First-principles data

The etch step (*O)3Si(CH3) + HF(g) + HF(g) → (*O)3SiF + CH4(g) + HF(g) (HF replacing CH3, with a second HF as the proton's relay) on (101) α-cristobalite SiO2 bearing 4.9 CH3 groups bonded to Si per nm² (1.63 nm² cell) was studied in HSE06-D3(BJ)//r2SCAN+rVV10 (remark: not checked against measurements), where its coadsorption energy E_coads of both reactant molecules (negative = bound) equals -0.86 eV, its reaction energy from separated reactants to separated products equals -1.50 eV, its energy of the adsorbed products relative to the separated reactants equals -1.89 eV and its energy to remove the two co-adsorbed product molecules to the gas phase equals 0.39 eV.